- Au4GaSi3Sr2(100) slab (P-4m2, No. 115), terminated by SrAu2Si2 over SrAu2GaSi: DFT-r2SCAN work function 3.94 eV
- Rh6Sn4B (P63/mmc), (10-10) surface, ending in Rh2Sn3 over 4 Rh: DFT-r2SCAN work function 4.35 eV
- beryllium (Be) (P63/mmc, No. 194), (10-10) surface plane, terminated by Be over Be: DFT-r2SCAN work function 4.52 eV [observed: Be (P63/mmc): work function 4.98 eV (thermionic)]
- CuYZn(001) slab (C2/m, No. 12), terminated by YCu over Zn: DFT-r2SCAN work function 3.12 eV